PET-OMat-S (machine-learned potential) gives CdSnHg<sub>4</sub>Zn<sub>2</sub>Te<sub>8</sub> [Cm, no. 8] a softest optical mode frequency at q = 0 (negative if unstable) of 11.75 cm⁻¹.
MACE-MPA-0 (machine-learned potential) gives Sr<sub>2</sub>RuBiO<sub>6</sub> [Fm-3m, no. 225] a softest optical mode frequency at q = 0 (negative if unstable) of -194.2 cm⁻¹.
PET-MAD-S 1.6 (machine-learned potential) gives Ta<sub>7</sub>VC<sub>4</sub> [Pm, no. 6] a softest optical mode frequency at q = 0 (negative if unstable) of 85.37 cm⁻¹.
DFT (PBEsol) predicts that Ca<sub>2</sub>PtAu [Amm2, no. 38] ([100] axis strained uniaxially by +2.4%) has a softest optical mode frequency at q = 0 (negative if unstable) of 68.09 cm⁻¹.
MACE-MPA-0+D3(BJ) (machine-learned potential) predicts that Mg<sub>2</sub>Hg<sub>2</sub>S<sub>3</sub>Te [R3m, no. 160] has a softest optical mode frequency at q = 0 (negative if unstable) of 20.77 cm⁻¹.
DFT (PBEsol) predicts that YAu<sub>2</sub>Al<sub>2</sub> [I4/mmm, no. 139] has a softest optical mode frequency at q = 0 (negative if unstable) of 70.34 cm⁻¹.
DFT (PBEsol) predicts that MoPd<sub>3</sub> [P6<sub>3</sub>/mmc, no. 194] has a softest optical mode frequency at q = 0 (negative if unstable) of 98.95 cm⁻¹.
hybrid DFT (HSE06) gives MgNi6Ga [P4/mmm] a softest optical mode frequency at q = 0 (negative if unstable) of 141.2 cm⁻¹.
DFT (PBEsol) predicts that NiIr<sub>2</sub>Cu<sub>3</sub> [Pmmm, no. 47] has a softest optical mode frequency at q = 0 (negative if unstable) of 75.80 cm⁻¹.
SevenNet-0+D3(BJ) (machine-learned potential) predicts that Ba<sub>5</sub>N<sub>4</sub> [Cmce, no. 64] (remark: doubtful: it relaxed to a cell whose proportions differ from the given one's by over 8%) has a softest optical mode frequency at q = 0 (negative if unstable) of -46.86 cm⁻¹.
DFT (r2SCAN) predicts that TaNbAs<sub>2</sub> [Imm2, no. 44] (+2.4% (001) biaxial strain) has a softest optical mode frequency at q = 0 (negative if unstable) of 126.0 cm⁻¹.
DFT (PBEsol) predicts that Na<sub>2</sub>BeSnP<sub>2</sub> [P3m1, no. 156] has a softest optical mode frequency at q = 0 (negative if unstable) of 51.09 cm⁻¹, a relative permittivity ε<sub>r</sub> (electronic contribution, averaged over directions) of 9.519 and a zero-frequency electronic refractive index (directional average) of 3.085.
DFT (PBEsol) predicts that ReFeRhGe [F-43m, no. 216] has a softest optical mode frequency at q = 0 (negative if unstable) of 144.7 cm⁻¹.
SevenNet-0 (machine-learned potential) predicts that Na<sub>2</sub>Li<sub>2</sub>SeTe [P4mm, no. 99] has a softest optical mode frequency at q = 0 (negative if unstable) of 72.76 cm⁻¹.
DFT (LDA) gives MnCr3Te4 [P-42m] a softest optical mode frequency at q = 0 (negative if unstable) of 12.39 cm⁻¹.
MACE-MPA-0 (machine-learned potential) predicts that Ba<sub>3</sub>Sc<sub>2</sub>O<sub>7</sub> [I4/mmm, no. 139] has a softest optical mode frequency at q = 0 (negative if unstable) of 52.63 cm⁻¹.
vdW-DF-cx predicts that In<sub>2</sub>ZrCl<sub>6</sub> [P-31m, no. 162] has a softest optical mode frequency at q = 0 (negative if unstable) of -40.69 cm⁻¹.
EAM (force field) predicts that Fe<sub>2</sub>Co<sub>3</sub>PtNi<sub>2</sub> [Cmmm, no. 65] has a softest optical mode frequency at q = 0 (negative if unstable) of 85.65 cm⁻¹.
DFT (PBEsol) predicts that Sc2FeGa4Ge2 [I4/mmm] has a softest optical mode frequency at q = 0 (negative if unstable) of 75.24 cm⁻¹.
PET-OMAD-S (machine-learned potential) predicts that Tl<sub>2</sub>TeCl<sub>4</sub>Br<sub>2</sub> [I4/mmm, no. 139] has a softest optical mode frequency at q = 0 (negative if unstable) of -52.25 cm⁻¹.
PET-OMat-S (machine-learned potential) predicts that WRu<sub>2</sub>Zn [P4/mmm, no. 123] has a softest optical mode frequency at q = 0 (negative if unstable) of 90.60 cm⁻¹.
PET-MAD-S 1.6 (machine-learned potential) gives La<sub>4</sub>PTe<sub>3</sub> [Cmmm, no. 65] a softest optical mode frequency at q = 0 (negative if unstable) of 56.88 cm⁻¹.
PET-OMAD-S (machine-learned potential) gives Ti<sub>2</sub>RuSi<sub>2</sub> [P4/mbm, no. 127] a softest optical mode frequency at q = 0 (negative if unstable) of 87.57 cm⁻¹.
MACE-MPA-0 (machine-learned potential) predicts that Mg<sub>2</sub>Cd<sub>2</sub>ZnTe<sub>5</sub> [Cm, no. 8] has a softest optical mode frequency at q = 0 (negative if unstable) of 32.25 cm⁻¹.